We ran GGA-PBE on the (001) facet of monoclinic ordered W₀.₅Mo₀.₅ (space group #11) (15.6 Å slab) and found that its mean distance to the closest neighbouring atom is 2.658 Å, its slab thickness between the outermost nuclei is 13.89 Å and its minimum distance between any two atoms is 2.548 Å. When the (112̄0) facet of trigonal PbSbAsO₆ (space group #149) (7.7 Å slab) is calculated with GGA-PBEsol, the mean distance to the closest neighbouring atom is 1.900 Å, the slab thickness between the outermost nuclei is 7.561 Å and the minimum distance between any two atoms is 1.705 Å. When the (100) facet of tetragonal IrO₂ (space group #136) (11.2 Å slab) is calculated with GGA-PBEsol, the mean distance to the closest neighbouring atom is 1.951 Å, the slab thickness between the outermost nuclei is 10.88 Å and the minimum distance between any two atoms is 1.941 Å. We ran GGA-PBEsol on the (010) facet of monoclinic ordered Hf₀.₅Ti₀.₅Si (space group #11) (7.4 Å slab) and found that its mean distance to the closest neighbouring atom is 2.487 Å, its slab thickness between the outermost nuclei is 5.729 Å and its minimum distance between any two atoms is 2.365 Å.